Task: estimate the r2SCAN result for scandium orthoaluminate (#194).
Answer: density-of-states mass of the electrons 3.48 mₑ, density-of-states mass of the holes 1.87 mₑ, electrons' least distance to the next band, among the states near their edge 0.16 eV, electron mass in the lightest direction 1.42 mₑ, electron mass in the heaviest direction 1.59 mₑ and distance from the electrons' edge to the other spin's 0.00 eV

Q: What does r2SCAN give for Mg2Hf2(CN2)3N2 (#166)?
A: The density-of-states mass of the electrons is 2.13 mₑ, the density-of-states mass of the holes is 2.71 mₑ, the electrons' least distance to the next band, among the states near their edge is 0.78 eV, the electron mass in the lightest direction is 0.63 mₑ, the distance from the electrons' edge to the other spin's is 0.00 eV and the electrons' distance to the next band at their edge is 0.99 eV.

Q: What does r2SCAN+rVV10, without spin-orbit coupling, at 300 K give for Hf3TeSe5 (P31m)?
A: The density-of-states mass of the electrons is 1.74 mₑ and the density-of-states mass of the holes is 0.92 mₑ.

Q: What does r2SCAN+rVV10 give for Pb3Hf2O9F2 (C2/c)?
A: The density-of-states mass of the electrons is 0.35 mₑ, the density-of-states mass of the holes is 3.35 mₑ, the electrons' least distance to the next band, among the states near their edge is 1.76 eV, the electron mass in the lightest direction is 0.29 mₑ, the electron mass in the heaviest direction is 0.56 mₑ and the distance from the electrons' edge to the other spin's is 0.00 eV.

Q: What does r2SCAN+rVV10 give for Sr3PbS4 (Pm-3m)?
A: The density-of-states mass of the electrons is 0.78 mₑ, the density-of-states mass of the holes is 0.18 mₑ, the electrons' least distance to the next band, among the states near their edge is 0.00 eV, the electron mass in the lightest direction is 0.24 mₑ, the electron mass in the heaviest direction is 0.24 mₑ and the distance from the electrons' edge to the other spin's is 0.00 eV.

Task: estimate the r2SCAN+U+rVV10, without spin-orbit coupling, at 300 K result for O1-nickel(IV) oxide (#164).
Answer: density-of-states mass of the electrons 2.95 mₑ and density-of-states mass of the holes 11.66 mₑ

Q: What does r2SCAN give for Ca2OBr2 (#62)?
A: The density-of-states mass of the electrons is 0.41 mₑ, the density-of-states mass of the holes is 3.90 mₑ, the electrons' least distance to the next band, among the states near their edge is 0.06 eV, the electron mass in the lightest direction is 0.41 mₑ, the electron mass in the heaviest direction is 0.44 mₑ and the distance from the electrons' edge to the other spin's is 0.00 eV.

Task: estimate the r2SCAN result for Y5Si3O12N (#11).
Answer: density-of-states mass of the electrons 3.09 mₑ, density-of-states mass of the holes 13.51 mₑ, electrons' least distance to the next band, among the states near their edge 0.14 eV, electron mass in the lightest direction 0.93 mₑ, electron mass in the heaviest direction 5.78 mₑ and distance from the electrons' edge to the other spin's 0.00 eV

Q: What does r2SCAN give for Ba2PtTiO6 (#225)?
A: The density-of-states mass of the electrons is 3.83 mₑ, the density-of-states mass of the holes is 11.11 mₑ, the electrons' least distance to the next band, among the states near their edge is 0.00 eV, the electron mass in the lightest direction is 0.41 mₑ, the electron mass in the heaviest direction is 0.41 mₑ and the distance from the electrons' edge to the other spin's is 0.00 eV.

Task: estimate the a calculation of effective masses (r2SCAN on HSE06's structure, without spin-orbit coupling) result for magnesium selenate (#63).
Answer: density-of-states mass of the electrons 0.52 mₑ, density-of-states mass of the holes 3.19 mₑ, mean hole mass 2.51 mₑ, electrons' least distance to the next band, among the states near their edge 1.33 eV, electron mass in the lightest direction 0.40 mₑ and electron mass in the heaviest direction 0.63 mₑ

Q: What does r2SCAN, without spin-orbit coupling, at 300 K give for Ge4CO6 (#216)?
A: The density-of-states mass of the electrons is 0.38 mₑ and the density-of-states mass of the holes is 16.19 mₑ.

Q: What does r2SCAN, without spin-orbit coupling, at 300 K give for Zr2GeO6 (#60)?
A: The density-of-states mass of the electrons is 3.57 mₑ and the density-of-states mass of the holes is 3.42 mₑ.

Q: What does r2SCAN+rVV10, without spin-orbit coupling, at 300 K give for TmAgGeTe3 (#156)?
A: The density-of-states mass of the electrons is 1.37 mₑ and the density-of-states mass of the holes is 1.54 mₑ.

Task: estimate the a calculation of effective masses (r2SCAN on HSE06's structure, without spin-orbit coupling) result for Bi2O3 (Pccn).
Answer: density-of-states mass of the electrons 0.53 mₑ, density-of-states mass of the holes 1.34 mₑ, mean hole mass 1.23 mₑ, electrons' least distance to the next band, among the states near their edge 0.53 eV, electron mass in the lightest direction 0.40 mₑ and electron mass in the heaviest direction 0.80 mₑ

Q: What does r2SCAN, without spin-orbit coupling, at 300 K give for Sr3PbO4 (#217)?
A: The density-of-states mass of the electrons is 1.59 mₑ and the density-of-states mass of the holes is 0.29 mₑ.

Q: What does r2SCAN give for Ca3Ga2Si3O12 (#230)?
A: The density-of-states mass of the electrons is 0.44 mₑ, the density-of-states mass of the holes is 10.41 mₑ, the electrons' least distance to the next band, among the states near their edge is 0.91 eV, the electron mass in the lightest direction is 0.45 mₑ, the electron mass in the heaviest direction is 0.45 mₑ and the distance from the electrons' edge to the other spin's is 0.00 eV.

Task: estimate the a calculation of effective masses (r2SCAN on HSE06's structure, without spin-orbit coupling) result for NaBi4Mg2O4F9 (#15).
Answer: density-of-states mass of the electrons 0.86 mₑ, density-of-states mass of the holes 5.93 mₑ, mean hole mass 8.46 mₑ, electrons' least distance to the next band, among the states near their edge 0.25 eV, electron mass in the lightest direction 0.45 mₑ and electron mass in the heaviest direction 21.34 mₑ

Q: What does r2SCAN give for CaB3O5(OH) (#33)?
A: The density-of-states mass of the electrons is 0.66 mₑ, the density-of-states mass of the holes is 10.14 mₑ, the electrons' least distance to the next band, among the states near their edge is 0.36 eV, the electron mass in the lightest direction is 0.65 mₑ, the electron mass in the heaviest direction is 0.72 mₑ and the distance from the electrons' edge to the other spin's is 0.00 eV.

Q: What does r2SCAN give for Sr2Y3N3H4 (#139)?
A: The density-of-states mass of the electrons is 0.59 mₑ, the density-of-states mass of the holes is 1.65 mₑ, the electrons' least distance to the next band, among the states near their edge is 0.92 eV, the electron mass in the lightest direction is 0.19 mₑ, the distance from the electrons' edge to the other spin's is 0.00 eV and the electrons' distance to the next band at their edge is 1.01 eV.

Q: What does r2SCAN give for Sn2Ge2SeS3 (#6)?
A: The density-of-states mass of the electrons is 0.82 mₑ, the density-of-states mass of the holes is 0.85 mₑ, the electrons' least distance to the next band, among the states near their edge is 0.01 eV, the electron mass in the lightest direction is 0.19 mₑ, the electron mass in the heaviest direction is 0.50 mₑ and the distance from the electrons' edge to the other spin's is 0.00 eV.

Q: What does r2SCAN+rVV10 give for HgCdAsBr (#10)?
A: The density-of-states mass of the electrons is 0.20 mₑ, the density-of-states mass of the holes is 0.79 mₑ, the electrons' least distance to the next band, among the states near their edge is 0.94 eV, the electron mass in the lightest direction is 0.12 mₑ, the electron mass in the heaviest direction is 0.33 mₑ and the distance from the electrons' edge to the other spin's is 0.00 eV.

Task: estimate the a calculation of effective masses (r2SCAN on HSE06's structure, without spin-orbit coupling) result for PbHf3O8 (#115).
Answer: density-of-states mass of the electrons 0.69 mₑ, density-of-states mass of the holes 3.39 mₑ, mean hole mass 2.36 mₑ, electrons' least distance to the next band, among the states near their edge 2.75 eV, electron mass in the lightest direction 0.49 mₑ and electron mass in the heaviest direction 1.84 mₑ

Task: estimate the a calculation of effective masses (r2SCAN on HSE06's structure, without spin-orbit coupling) result for Ta9VO25 (#82).
Answer: density-of-states mass of the electrons 3.83 mₑ, density-of-states mass of the holes 5.50 mₑ, mean hole mass 5.63 mₑ, electrons' least distance to the next band, among the states near their edge 0.17 eV, electron mass in the lightest direction 0.86 mₑ and electron mass in the heaviest direction 17.98 mₑ

Q: What does r2SCAN give for GeTe3O8 (Ia-3)?
A: The density-of-states mass of the electrons is 1.24 mₑ, the density-of-states mass of the holes is 13.37 mₑ, the electrons' least distance to the next band, among the states near their edge is 0.07 eV, the electron mass in the lightest direction is 1.33 mₑ, the electron mass in the heaviest direction is 1.33 mₑ and the distance from the electrons' edge to the other spin's is 0.00 eV.